First-principles data

Formula; System; Method; Remark; Result
amorphous In-Zn oxide (In:Zn = 1:1); "In atom (bonded to 4 O; 2.97 Å from the defect) at an O vacancy holding one H (charge +1; as H on metal; the missing O was bonded to 2 In and 2 Zn; nearest metals Zn at 1.9 Å, In at 2.1 Å, Zn at 2.6 Å, In at 3.0 Å and In at 3.6 Å)"; r²SCAN; "not checked against measurements; a learned potential made the glass; without the cell's charged background, about 0.2 eV higher per unit of positive charge; with the core hole its sign may differ"; "initial-state In 1s core-level binding energy shift relative to the In average in the defect-free film 0.63 eV; ΔEB(In 1s, initial state) with respect to the same site in the defect-free cell 0.22 eV"
low-density amorphous InGaZnO4 (4.75 g/cm³); "In atom (bonded to 5 O; 2.48 Å from the defect) at interstitial H (charge -1; as a hydroxyl; nearest metals In at 2.5 Å, Zn at 2.7 Å, Zn at 2.7 Å, In at 3.6 Å and Ga at 3.6 Å)"; r²SCAN; "not checked against measurements; a learned potential made the glass; metals trap two of the electrons, and in HSE06 such forms are almost never as stable as charge +1; without the cell's charged background, about 0.2 eV higher per unit of positive charge; with the core hole its sign may differ"; "initial-state In 1s core-level binding energy shift relative to the In average in the defect-free film -0.34 eV; ΔEB(In 1s, initial state) with respect to the same site in the defect-free cell -0.04 eV"
amorphous 4:1:1 indium-gallium-zinc oxide; "In atom (bonded to 6 O; 3.52 Å from the defect) at an O vacancy with one H 3.2 Å away (charge -1; as H on metal; the missing O was bonded to 2 In, 1 Ga and 1 Zn; the metals nearest to the vacant site are Ga at 1.5 Å, In at 1.9 Å, In at 2.1 Å, Ga at 3.7 Å and In at 3.8 Å)"; r²SCAN; "not checked against measurements; a learned potential made the glass; it may ionize in a larger cell; metals trap two of the electrons, and in HSE06 such forms are almost never as stable as charge +1; includes a lasting rearrangement of the glass; without the cell's charged background, about 0.2 eV higher per unit of positive charge; with the core hole its sign may differ"; "initial-state In 1s core-level binding energy shift relative to the In average in the defect-free film -0.03 eV; ΔEB(In 1s, initial state) with respect to the same site in the defect-free cell -0.10 eV"
amorphous 3:2:1 indium-gallium-zinc oxide; "In atom (neighbours O at 2.05, 2.07, 2.14, 2.16 and 2.28 Å; nearest metal Ga at 2.85 Å; 2.43 Å from the defect) at an O vacancy (charge +2; the missing O was bonded to 4 In; nearest metals In at 2.4 Å, In at 2.4 Å, In at 2.6 Å, In at 2.7 Å and Ga at 3.3 Å)"; r²SCAN; "not checked against measurements; a learned potential made the glass; includes a lasting rearrangement of the glass; without the cell's charged background, about 0.2 eV higher per unit of positive charge; with the core hole its sign may differ"; "initial-state In 1s core-level binding energy shift relative to the In average in the defect-free film 0.45 eV; ΔEB(In 1s, initial state) with respect to the same site in the defect-free cell 0.27 eV"
amorphous 1:2:1 indium-gallium-zinc oxide; "In atom (with a share of the trapped electrons; neighbours O at 2.14, 2.25, 2.35, 2.54 and 2.54 Å; nearest metal Ga at 2.70 Å; 3.58 Å from the defect) at interstitial H (charge -1; as a hydroxyl; nearest metals Zn at 2.5 Å, Zn at 2.5 Å, Ga at 2.6 Å, Ga at 2.6 Å and Ga at 2.9 Å)"; r²SCAN; "not checked against measurements; a learned potential made the glass; metals trap two of the electrons, and in HSE06 such forms are almost never as stable as charge +1; includes a lasting rearrangement of the glass; without the cell's charged background, about 0.2 eV higher per unit of positive charge; with the core hole its sign may differ"; "initial-state In 1s core-level binding energy shift relative to the In average in the defect-free film 0.39 eV; ΔEB(In 1s, initial state) with respect to the same site in the defect-free cell 0.30 eV"
a-In2O3; "In atom (bonded to 5 O; 3.53 Å from the defect) at an O vacancy holding two H (charge +2; as one H on metal and a hydroxyl; the missing O was bonded to 4 In; nearest metals In at 2.1 Å, In at 2.1 Å, In at 2.4 Å, In at 2.6 Å and In at 3.5 Å)"; r²SCAN; "not checked against measurements; a learned potential made the glass; without the cell's charged background, about 0.2 eV higher per unit of positive charge; with the core hole its sign may differ"; "initial-state In 1s core-level binding energy shift relative to the In average in the defect-free film -0.05 eV; ΔEB(In 1s, initial state) with respect to the same site in the defect-free cell 0.00 eV"
amorphous In-Ga-O with In:Ga = 1:5; "In atom (bonded to 6 O; 3.82 Å from the defect) at an O vacancy holding one H (charge -1; as H on metal; the missing O was bonded to 1 In and 2 Ga; nearest metals Ga at 1.7 Å, In at 1.9 Å, Ga at 2.1 Å, Ga at 3.1 Å and Ga at 3.6 Å)"; r²SCAN; "not checked against measurements; a learned potential made the glass; metals trap two of the electrons, and in HSE06 such forms are almost never as stable as charge +1; without the cell's charged background, about 0.2 eV higher per unit of positive charge; with the core hole its sign may differ"; "initial-state In 1s core-level binding energy shift relative to the In average in the defect-free film -0.21 eV; ΔEB(In 1s, initial state) with respect to the same site in the defect-free cell -0.47 eV"
amorphous 2:1:3 indium-gallium-zinc oxide; "In atom (bonded to 5 O; to 6 O without the defect; 3.37 Å from the defect) at interstitial H (charge -1; as H on metal; nearest metals Zn at 1.7 Å, Zn at 1.7 Å, Zn at 2.6 Å, Zn at 2.7 Å and Zn at 3.0 Å)"; r²SCAN; "not checked against measurements; a learned potential made the glass; usually not the lowest form at this charge; includes a lasting rearrangement of the glass; without the cell's charged background, about 0.2 eV higher per unit of positive charge; with the core hole its sign may differ"; "initial-state In 1s core-level binding energy shift relative to the In average in the defect-free film 0.45 eV; ΔEB(In 1s, initial state) with respect to the same site in the defect-free cell 0.16 eV"
amorphous In-Ga-Zn oxide (In:Ga:Zn = 10:1:1); "In atom (bonded to 6 O; 2.69 Å from the defect) at an O vacancy (charge +2; the missing O was bonded to 4 In; nearest metals In at 2.2 Å, In at 2.4 Å, In at 2.7 Å, In at 2.8 Å and In at 3.5 Å)"; r²SCAN; "not checked against measurements; a learned potential made the glass; without the cell's charged background, about 0.2 eV higher per unit of positive charge; with the core hole its sign may differ"; "initial-state In 1s core-level binding energy shift relative to the In average in the defect-free film -0.11 eV; ΔEB(In 1s, initial state) with respect to the same site in the defect-free cell 0.33 eV"
amorphous 1:4:1 indium-gallium-zinc oxide; "In atom (bonded to 6 O; 3.43 Å from the defect) at interstitial H (charge -1; as H on metal; nearest metals In at 1.9 Å, Ga at 1.9 Å, Zn at 2.6 Å, Ga at 2.8 Å and Zn at 3.1 Å)"; r²SCAN; "not checked against measurements; a learned potential made the glass; usually not the lowest form at this charge; includes a lasting rearrangement of the glass; without the cell's charged background, about 0.2 eV higher per unit of positive charge; with the core hole its sign may differ"; "initial-state In 1s core-level binding energy shift relative to the In average in the defect-free film 0.14 eV; ΔEB(In 1s, initial state) with respect to the same site in the defect-free cell 0.00 eV"
amorphous In-Ga-O with In:Ga = 3:1; "In atom (bonded to 6 O; 3.61 Å from the defect) at interstitial H (charge -1; as a hydroxyl; nearest metals Ga at 2.3 Å, In at 2.4 Å, Ga at 2.6 Å, In at 2.6 Å and In at 3.4 Å)"; r²SCAN; "not checked against measurements; a learned potential made the glass; it may ionize in a larger cell; metals trap two of the electrons, and in HSE06 such forms are almost never as stable as charge +1; without the cell's charged background, about 0.2 eV higher per unit of positive charge; with the core hole its sign may differ"; "initial-state In 1s core-level binding energy shift relative to the In average in the defect-free film -0.65 eV; ΔEB(In 1s, initial state) with respect to the same site in the defect-free cell -0.33 eV"
amorphous In-Ga-Zn oxide (In:Ga:Zn = 2:1:1); "In atom (bonded to 6 O; 3.84 Å from the defect) at an O vacancy with one H 2.6 Å away (charge -1; as H on metal; the missing O was bonded to 3 In; the metals nearest to the vacant site are In at 1.7 Å, In at 1.8 Å, In at 2.3 Å, In at 3.1 Å and Ga at 3.4 Å)"; r²SCAN; "not checked against measurements; a learned potential made the glass; it may ionize in a larger cell; metals trap two of the electrons, and in HSE06 such forms are almost never as stable as charge +1; without the cell's charged background, about 0.2 eV higher per unit of positive charge; with the core hole its sign may differ"; "initial-state In 1s core-level binding energy shift relative to the In average in the defect-free film -0.09 eV; ΔEB(In 1s, initial state) with respect to the same site in the defect-free cell -0.09 eV"
amorphous 3:1:1 indium-gallium-zinc oxide; "In atom (bonded to 5 O; 3.95 Å from the defect) at interstitial H (charge -1; as a hydroxyl; nearest metals Zn at 2.6 Å, In at 2.9 Å, In at 2.9 Å, Ga at 3.0 Å and In at 3.1 Å)"; r²SCAN; "not checked against measurements; a learned potential made the glass; it may ionize in a larger cell; metals trap two of the electrons, and in HSE06 such forms are almost never as stable as charge +1; without the cell's charged background, about 0.2 eV higher per unit of positive charge; with the core hole its sign may differ"; "initial-state In 1s core-level binding energy shift relative to the In average in the defect-free film -0.35 eV; ΔEB(In 1s, initial state) with respect to the same site in the defect-free cell 0.03 eV"
amorphous In-Ga-O with In:Ga = 1:2; "In atom (with a share of the trapped electrons; neighbours O at 2.19, 2.21, 2.26, 2.29 and 2.44 Å; nearest metal Ga at 2.58 Å; 2.74 Å from the defect) at interstitial H (charge -1; as a hydroxyl; nearest metals Ga at 2.4 Å, In at 2.7 Å, Ga at 2.8 Å, Ga at 3.1 Å and Ga at 3.2 Å)"; r²SCAN; "not checked against measurements; a learned potential made the glass; metals trap two of the electrons, and in HSE06 such forms are almost never as stable as charge +1; includes a lasting rearrangement of the glass; without the cell's charged background, about 0.2 eV higher per unit of positive charge; with the core hole its sign may differ"; "initial-state In 1s core-level binding energy shift relative to the In average in the defect-free film 0.05 eV; ΔEB(In 1s, initial state) with respect to the same site in the defect-free cell 0.31 eV"
amorphous In-Zn oxide (In:Zn = 2:1); "In atom (bonded to 6 O; 3.91 Å from the defect) at an O vacancy with one H 3.3 Å away (charge -1; as H on metal; the missing O was bonded to 3 In and 1 Zn; the metals nearest to the vacant site are In at 1.8 Å, In at 1.9 Å, In at 2.0 Å, In at 3.4 Å and In at 3.5 Å)"; r²SCAN; "not checked against measurements; a learned potential made the glass; metals trap two of the electrons, and in HSE06 such forms are almost never as stable as charge +1; without the cell's charged background, about 0.2 eV higher per unit of positive charge; with the core hole its sign may differ"; "initial-state In 1s core-level binding energy shift relative to the In average in the defect-free film -0.24 eV; ΔEB(In 1s, initial state) with respect to the same site in the defect-free cell -0.05 eV"
amorphous 5:1:6 indium-gallium-zinc oxide; "In atom (neighbours O at 2.06, 2.11, 2.14, 2.15 and 2.19 Å; nearest metal Zn at 3.12 Å), undefected host, quenched structure no. 5"; r²SCAN; "not checked against measurements; a learned potential made the glass"; initial-state In 1s core-level binding energy shift relative to the In average in the defect-free film -0.16 eV
amorphous In-Ga-O with In:Ga = 2:1; "In atom (bonded to 5 O; 2.67 Å from the defect) at interstitial H (charge +1; as a hydroxyl; nearest metals In at 2.3 Å, In at 2.6 Å, In at 2.7 Å, In at 2.7 Å and Ga at 3.0 Å)"; r²SCAN; "not checked against measurements; a learned potential made the glass; without the cell's charged background, about 0.2 eV higher per unit of positive charge; with the core hole its sign may differ"; "initial-state In 1s core-level binding energy shift relative to the In average in the defect-free film 0.33 eV; ΔEB(In 1s, initial state) with respect to the same site in the defect-free cell 0.12 eV"